Calculated properties

compound & symmetry & system & functional & remark & result \\
\hline
CuGeAsTe & R3m & neutral tellurium vacancy (VTe) & r²SCAN+rVV10 & - & change in net spin moment caused by a single vacancy 0.00 μB \\
(0001)-oriented Cs$_2$Ba$_2$Te$_3$ surface & R$\bar{3}$m & - & r²SCAN+rVV10 & - & γ$_{surf}$ 0.12 J/m^2 \\
InAl3N4 & I-42m & (102) surface & DFT (r2SCAN) & - & γ$_{surf}$ 2.17 J/m^2 \\
MgAlSbSe & Pca2$_1$ & - & r²SCAN+rVV10 & - & formation energy from the elements -0.78 eV per atom \\
Sc$_4$GeTe$_4$ & C2/m & - & r²SCAN+rVV10 & - & modulus of rigidity 36 GPa; E 87 GPa \\
(101)-oriented Y$_4$ON surface & P2$_1$/m & - & DFT (r2SCAN) & - & electron work function 3.27 eV \\
(01$\bar{1}$1)-oriented Pt$_2$SbP$_7$F$_{24}$ surface & R3m & - & r²SCAN+rVV10 & - & γ$_{surf}$ 0.13 J/m^2 \\
KScO$_2$ & R$\bar{3}$m & - & r²SCAN+rVV10 & - & volume 13.5 Å^3/atom \\
TiTa4N5 & R-3m & - & DFT (r2SCAN) & - & volume 10.5 Å^3/atom \\
Al$_4$Sb$_2$Te$_2$Se & Cc & - & r²SCAN+rVV10 & - & net magnetic moment μ 0.00 Bohr magnetons per atom \\
K$_{12}$Hg$_2$AsTe$_5$ & R$\bar{3}$m & - & hybrid DFT (HSE06) & - & theoretical direct band gap 1.29 eV \\
Nb$_2$Mo$_2$O$_{11}$ & P2$_1$2$_1$2 & - & DFT (r2SCAN) & - & theoretical bandgap energy 2.06 eV \\
(013)-oriented P$_2$O$_3$ surface & P2$_1$ & - & r²SCAN+rVV10 & may be polar & γ$_{surf}$ 1.07 J/m^2 \\
Ca3Y2GeS4 & C2/m & - & DFT (r2SCAN) & - & formation energy from the elements -2.12 eV per atom \\
MgV$_2$Si$_{21}$O$_{48}$ & C2 & - & hybrid DFT (HSE06) & - & theoretical bandgap energy 3.94 eV \\
BiAl(AsO3)(BO3) & P1 & - & DFT (r2SCAN) & - & net magnetic moment μ 0.00 Bohr magnetons per atom \\
CaCuF$_4$ & I4/mcm & - & r²SCAN+U & - & maximum local magnetic moment 0.79 μB; magnetization 0.00 T; E(lowest non-FM order) − E(FM) -1 meV per magnetic atom \\
Zr$_2$CCl$_2$ & P$\bar{3}$m1 & - & DFT (r2SCAN) & - & volume 19.0 Å^3/atom \\
(112)-oriented RuIr$_2$Ge$_7$ surface & I4/mmm & - & DFT (r2SCAN) & - & electron work function 4.54 eV \\
LaTa$_3$O$_9$ & Pnma & oxygen vacancy (VO) & the study of a defect (r²SCAN, against HSE06's band edges) & - & oxygen vacancy formation energy (oxygen-poor limit, E$_F$ at midgap) -2.25 eV \\
ThZrBi & I4/mmm & - & DFT (PBEsol) & - & bulk modulus B 95 GPa \\
Mn2Co5Ir13 & R3m & (0001) surface, slab: large & RPBE & - & RPBE-calculated nitrogen adsorption energy ΔE_N* -0.52 eV; RPBE-calculated oxygen adsorption energy ΔE_O* 0.56 eV; RPBE adsorption energy of N relative to that of O -1.07 eV \\
Ba4Zn4Ge19 & I-42m & - & DFT (r2SCAN) & - & volume 22.9 Å^3/atom \\
Ti$_8$Ru$_{13}$Ge$_7$ & Cm & - & DFT (r2SCAN) & - & volume 13.9 Å^3/atom \\